DFT results

| Formula | Symmetry | Case | Theory | Result |
|---|---|---|---|---|
| NdB3O6 | C2/c | at 600 K | r2SCAN | median speed of heat-carrying phonons along the highest-κ direction 3.1 km/s; median τph (heat carriers, highest-κ direction) 0.60 ps |
| InCl3 | C2/m | electrons | r2SCAN with spin–orbit coupling | (S²σ/τ)_max at room temperature subject to abs(S) ≥ 100 μV/K 2.9 ×10¹⁰ W/(m K² s); (S²σ/τ)_max at T = 600 K subject to abs(S) ≥ 100 μV/K 12 ×10¹⁰ W/(m K² s) |
| RbGaSbH | No. 156 | - | r2SCAN+rVV10 | u_rms of Rb along c at 298 K 0.160 Å; Rb RMS displacement ⊥ c at 298 K 0.150 Å; u_rms of Ga along c at 298 K 0.132 Å; Ga RMS displacement ⊥ c at 298 K 0.112 Å; u_rms of Sb along c at 298 K 0.136 Å; Sb RMS displacement ⊥ c at 298 K 0.105 Å |
| inverse spinel CuCo2O4 | No. 74 | calculated at 600 K | r2SCAN+U | a-axis lattice thermal conductivity 19 W/mK; κL along b 17 W/mK; κph ∥ c 17 W/mK |